* monoclinic HfO2, Ba_Hf–S_O center, charge -2, on the O site with 3 Hf at 2.04 to 2.14 Å, atom: Ba with 6 O at 2.37 to 2.67 Å and 1 S at 2.87 Å, part of the defect: r2SCAN ΔSCF (remark: such values missed their lab check, which had only other elements) Ba 3d core-level binding energy shift relative to substitutional Ba on the Hf site in charge state -2 0.08 eV, initial-state component of the Ba 3d XPS chemical shift, referenced to barium substituting for hafnium in the -2 charge state 0.17 eV, final-state component of the Ba 3d CLS (vs. Ba_Hf with q = -2) -0.09 eV